Computed values

compound & system & method & remark & result \\
\hline
amorphous Ga-Zn-O with Ga:Zn = 1:1 & O atom (bonded to 1 Ga and 2 Zn; 3.90 Å from the defect) at interstitial H (charge +1; as a hydroxyl; nearest metals Zn at 2.3 Å, Zn at 2.4 Å, Zn at 2.4 Å, Zn at 2.6 Å and Ga at 3.6 Å) & HSE06 on r2SCAN geometries & such values missed their lab check; a learned potential made the glass & ¹⁷O QCC (C_Q) 4.88 MHz \\
amorphous In-Ga-Zn-O (In:Ga:Zn = 2:1:3) & O atom (bonded to 2 In and 2 Zn; 3.09 Å from the defect) at an O vacancy holding two H (charge +2; as one H on metal and a hydroxyl; the missing O was bonded to 3 In and 1 Zn; nearest metals In at 2.1 Å, In at 2.1 Å, Zn at 2.5 Å, In at 2.6 Å and Zn at 3.2 Å) & r2SCAN & such values missed their lab check; a learned potential made the glass & ¹⁷O QCC (C_Q) -1.01 MHz; electric-field-gradient (EFG) asymmetry η 0.66 \\
amorphous In-Ga-Zn-O (In:Ga:Zn = 1:2:1) & O atom (bonded to 1 In and 2 Ga at 1.84 to 2.26 Å), defect-free, quenched sample 5 & LAK on r2SCAN geometries & such values missed their lab check; a learned potential made the glass & ¹⁷O QCC (C_Q) 5.59 MHz \\
amorphous In-Zn-O with In:Zn = 5:1 & O atom (bonded to 3 In at 2.03 to 2.21 Å), defect-free, quenched sample 4 & r2SCAN with semicore states & such values missed their lab check; a learned potential made the glass & ¹⁷O QCC (C_Q) 3.40 MHz \\
amorphous In-Ga-Zn-O (In:Ga:Zn = 1:3:6) & O atom (bonded to 1 In and 2 Zn; 3.69 Å from the defect) at an O vacancy (charge +2; the missing O was bonded to 4 Zn; nearest metals Zn at 2.4 Å, Zn at 2.8 Å, Zn at 3.0 Å, Zn at 3.1 Å and Ga at 3.6 Å) & r2SCAN & such values missed their lab check; a learned potential made the glass; includes a lasting rearrangement of the glass & ¹⁷O QCC (C_Q) 5.11 MHz; electric-field-gradient (EFG) asymmetry η 0.09 \\
amorphous In-Zn-O with In:Zn = 1:3 & O atom (bonded to 2 In and 2 Zn at 1.98 to 2.23 Å), defect-free, quenched sample 7 & LAK on r2SCAN geometries & such values missed their lab check; a learned potential made the glass & ¹⁷O QCC (C_Q) 2.04 MHz \\
amorphous Ga-Zn-O with Ga:Zn = 5:1 & O atom (bonded to 3 Ga at 1.84 to 1.86 Å) (the lower in coupling of 2 such), defect-free, quenched sample 6 & LAK on r2SCAN geometries & such values missed their lab check; a learned potential made the glass & ¹⁷O QCC (C_Q) 5.68 MHz \\
amorphous In-Ga-Zn-O (In:Ga:Zn = 2:1:1) & O atom (bonded to 1 In, 1 Ga and 1 Zn; 2.51 Å from the defect) at an O vacancy holding one H (charge +1; as H on metal; the missing O was bonded to 1 In and 2 Ga; nearest metals Ga at 1.7 Å, Ga at 2.2 Å, In at 2.3 Å, In at 3.0 Å and Zn at 3.4 Å) & HSE06 on r2SCAN geometries & such values missed their lab check; a learned potential made the glass & ¹⁷O QCC (C_Q) -3.16 MHz \\
amorphous In-Zn-O with In:Zn = 2:1 & O atom (neighbours In at 2.06 Å (which has 6 O), In at 2.09 Å (6 O), In at 2.12 Å (6 O); 3.69 Å from the defect) at an O vacancy holding one H (charge -1; as H on metal; the missing O was bonded to 2 In and 2 Zn; nearest metals Zn at 2.1 Å, Zn at 2.2 Å, In at 2.5 Å, In at 2.5 Å and In at 3.2 Å) & LAK on r2SCAN geometries & such values missed their lab check; a learned potential made the glass; the structure isn't a minimum in HSE06; it may ionize in a larger cell; metals trap two of the electrons, and in HSE06 such forms are almost never as stable as charge +1; includes a lasting rearrangement of the glass & ¹⁷O QCC (C_Q) 3.05 MHz; electric-field-gradient (EFG) asymmetry η 0.86 \\
amorphous In-Ga-Zn-O (In:Ga:Zn = 2:3:1) & O atom (bonded to 1 In and 2 Ga; 2.84 Å from the defect) at interstitial H (charge -1; as a hydroxyl; nearest metals Ga at 2.3 Å, Ga at 2.4 Å, In at 2.7 Å, In at 2.8 Å and In at 3.0 Å) & HSE06 on r2SCAN geometries & such values missed their lab check; a learned potential made the glass; metals trap two of the electrons, and in HSE06 such forms are almost never as stable as charge +1; includes a lasting rearrangement of the glass & ¹⁷O QCC (C_Q) 5.35 MHz \\
amorphous In-Ga-Zn-O (In:Ga:Zn = 1:4:1) & O atom (bonded to 1 In and 2 Ga at 1.84 to 2.08 Å) (the lower in coupling of 2 such), defect-free, quenched sample 6 & r2SCAN with semicore states & such values missed their lab check; a learned potential made the glass & ¹⁷O QCC (C_Q) 5.56 MHz \\
amorphous Ga-Zn oxide (Ga:Zn = 2:1) & O atom (bonded to 2 Ga and 1 Zn at 1.84 to 1.97 Å), defect-free, quenched sample 5 & r2SCAN with semicore states & such values missed their lab check; a learned potential made the glass & ¹⁷O QCC (C_Q) 5.38 MHz \\
amorphous In-Ga-O with In:Ga = 2:1 & O atom (bonded to 2 In and 2 Ga; to 1 In and 2 Ga without the defect; 2.85 Å from the defect) at an O vacancy (charge +2; the missing O was bonded to 4 In; nearest metals In at 2.1 Å, In at 2.2 Å, In at 2.4 Å, In at 2.7 Å and In at 3.2 Å) & HSE06 on r2SCAN geometries & such values missed their lab check; a learned potential made the glass; the sign means little, as η is near 1 & ¹⁷O QCC (C_Q) -2.89 MHz \\
amorphous In-Ga-O with In:Ga = 1:2 & O atom (bonded to 2 In and 1 Ga; 3.38 Å from the defect) at interstitial H (charge +1; as a hydroxyl; nearest metals Ga at 2.5 Å, In at 2.6 Å, Ga at 2.6 Å, In at 2.7 Å and In at 2.9 Å) & r2SCAN & such values missed their lab check; a learned potential made the glass & ¹⁷O QCC (C_Q) 4.38 MHz; electric-field-gradient (EFG) asymmetry η 0.22 \\
amorphous In-Ga-Zn-O (In:Ga:Zn = 10:1:1) & O atom (bonded to 4 In; 3.15 Å from the defect) at interstitial H (charge -1; as a hydroxyl; nearest metals In at 2.6 Å, In at 2.6 Å, In at 2.7 Å, In at 2.8 Å and In at 3.1 Å) & LAK on r2SCAN geometries & such values missed their lab check; a learned potential made the glass; it may ionize in a larger cell; metals trap two of the electrons, and in HSE06 such forms are almost never as stable as charge +1 & ¹⁷O QCC (C_Q) 2.90 MHz \\
amorphous In-Ga oxide (In:Ga = 1:5) & O atom (bonded to 1 In and 2 Ga; 2.85 Å from the defect) at an O vacancy holding one H (charge -1; as H on metal; the missing O was bonded to 1 In and 2 Ga; nearest metals Ga at 1.4 Å, Ga at 1.6 Å, In at 2.4 Å, Ga at 2.9 Å and Ga at 3.4 Å) & r2SCAN & such values missed their lab check; a learned potential made the glass; metals trap two of the electrons, and in HSE06 such forms are almost never as stable as charge +1 & ¹⁷O QCC (C_Q) 5.88 MHz; electric-field-gradient (EFG) asymmetry η 0.78 \\